## Ge3 La2 Ni4 Si1 [Amm2]
PET-OMat-S (machine-learned potential) results
B0: 105 GPa